[DFT (LDA)] tetragonal lead zirconate (PbZrO3) (#99): CBM effective mass = 0.33 m0
[PBE+U] monoclinic Ca3MnO6Sc (#15): magnetic moment = 0.4 μB per atom
[WC] hexagonal chromium nitride (CrN) (#187): density of states within about 0.2 eV of the Fermi energy = 0.701 states/eV per atom, average band velocity magnitude at EF = 3.337 10⁵ m/s
[DFT (r2SCAN)] tungsten ditelluride (WTe2), two-dimensional structure: EA = 3.7 eV